| Crystal | Symmetry | System | Method | Remark | Result |
|---|---|---|---|---|---|
| β-phase Si3N4(0001) with 6.0 Si-H and 6.0 NH per square nanometre | - | etch step (*N)2(*NH)SiH + H2O(g) → (*N)2SiH(OH)···*NH2 (H2O adding across the Si-N back bond (to *NH)), 1.50 nm² cell | rev-vdW-DF2//r2SCAN+rVV10 | r2SCAN+rVV10 missed its lab check on barriers | activation barrier (from the adsorbed state) 1.48 eV; transition-state energy (relative to the separated reactants) 1.11 eV; reverse barrier 0.56 eV; overall barrier (largest rise from any state to a later one) 1.48 eV |
| interstitial H in amorphous In-Sn-Zn-O with an In:Sn:Zn atomic ratio of 3:1:2 | - | mean over 4 sites with 1 In + 1 Zn around the site, Fermi level at the conduction band minimum, against ½H2 | DFT-HSE06 | a learned potential made the glass; not checked against measurements | formation energy (charge -1, counting only the hydride at -1) 1.37 eV |
| zincblende GaAs | - | vacancy-Sn pair (V_As–Sn_Ga), net spin 0 μB at charge 0 and 1 μB at charge -1 | DFT-r2SCAN | the same atoms are lower as another defect; such values missed their lab check | relaxation energy (charge 0, from the geometry of charge -1) 0.26 eV; Huang Rhys factor (charge 0, from the geometry of charge -1) 24; effective phonon energy (charge 0, along the 0/-1 configuration coordinate) 10 meV; relaxation energy (charge -1, from the geometry of charge 0) 0.45 eV; Huang Rhys factor (charge -1, from the geometry of charge 0) 37; effective phonon energy (charge -1, along the 0/-1 configuration coordinate) 12 meV |
| V-for-Mo substitution in amorphous Mo2C | - | mean over sites | PBEsol on r2SCAN geometries | not checked against measurements; a learned potential made the glass | substitution energy (against bulk V and bulk Mo) -0.62 eV |
| monoclinic ZrO2 | P21/c | Al on Zr's site next to Y on Zr's site, charge -1, spin 1/2, about C1 symmetry, nucleus: Y with 7 O at 2.16 to 2.57 Å, part of the defect, 2.57 Å from the atom with the most spin | r2SCAN on HSE06 geometries | this charge is never the stable one | net spin on the atom (in its Voronoi cell) 0.008 electrons |
| ordered Mg0.5Zn0.5Se | P-4m2 | substitutional Ba impurity at the Zn site (Ba_Zn), an ordered alloy | r2SCAN+rVV10 | - | distance from the Ba atom to its nearest neighbour, Se (charge +1) 3.04 Å; displacement of the Ba atom from the lattice site (charge +1) 0.44 Å |
| amorphous InGaZnO_x (In/Ga/Zn molar ratio 2/3/1) | - | In atom (neighbours O at 2.01, 2.07, 2.07, 2.24 and 2.44 Å; nearest metal Ga at 3.05 Å; 2.74 Å from the defect) at interstitial H (charge +1; as a hydroxyl; nearest metals Zn at 2.5 Å, Ga at 2.6 Å, In at 2.6 Å, In at 2.7 Å and In at 2.7 Å) | DFT-r2SCAN | not checked against measurements; a learned potential made the glass; without the cell's charged background, about 0.2 eV higher per unit of positive charge; with the core hole its sign may differ | initial-state In 1s binding-energy shift (relative to its element's mean in the defect-free film) 0.18 eV; initial-state In 1s binding-energy shift (relative to the same atom without the defect) 0.45 eV |
| α-Al2O3 | - | Hf-Ca pair (Hf_Al–Ca_Al), in its lowest form at each charge | DFT-HSE06 | the supercell may bias an open shell's anisotropy; not checked against measurements | slope of the formation energy with tensile biaxial strain in the (001) plane (charge +1, Fermi level at the valence band top) -564 meV/%; slope of the formation energy with tensile strain under uniaxial stress along [100] (charge +1, Fermi level at the valence band top, minimum over orientations) -228 meV/%; slope of the formation energy with tensile strain under uniaxial stress along [100] (charge +1, Fermi level at the valence band top, maximum over orientations) -179 meV/% |
| ordered Hf0.5Zr0.5O2 | Pc | W-La pair (W_Hf–La_Zr), polar orthorhombic phase, Hf and Zr in alternate (001) planes, charge 0, spin 1/2, about C1 symmetry, nucleus: W with 7 O at 1.85 to 2.28 Å, part of the defect and with the most spin | PBEsol on HSE06 geometries | - | net spin on the atom (in its Voronoi cell) 0.679 electrons |
| surface reaction Al(C2H5)3* → Al(C2H5)2* + C2H5* on NiAl(110) (Al/Ni termination) precovered with 1.2 iPr-dad/nm² | - | 1.64 nm² cell, iPr-dad: 1,4-diisopropyl-1,4-diazabutadiene | r2SCAN+rVV10//rev-vdW-DF2 | the same calculation in rev-vdW-DF2 missed its lab check on clean surfaces' barriers; no saddle, and the path may rise further | energy of the proposed path's top above the adsorbed reactant 0.20 eV; energy of the proposed path's top relative to the gas-phase reactant -1.28 eV |
| F-covered monoclinic HfO2(-111), 18.3 F atoms/nm² | - | ligand transfer F* + Al(CH3)3 → CH3* + AlF(CH3)2, which hands CH3 to a top Hf atom (originally bonded to 5 F and 3 O; already with 1 CH3 in place of as many F), 1.31 nm² cell | RPBE//r2SCAN+rVV10 | not checked against measurements; the starting surface has a lower form; the surface is metastable, as it has a lower form | adsorption energy before reaction (negative if bound) 0.06 eV; reaction energy (from the separated reactants to the separated products, in the surface's lowest form found) 0.78 eV |
| reaction Mo(cyclo[CCHCHCHCH])* → Mo* + cyclo[CCHCHCHCH]* on Mo/N-terminated β-Mo2N(001) | - | - | harmonic transition-state theory on rev-vdW-DF2 | this method missed its lab check on barriers; DFT didn't follow the whole path | log10 of the forward rate constant in s⁻¹ (200 °C) -2.6; log10 of the forward rate constant in s⁻¹ (300 °C) 0.3; log10 of the forward rate constant in s⁻¹ (400 °C) 2.3; log10 of the backward rate constant in s⁻¹ (300 °C, per site at unit coverages) 4.6 |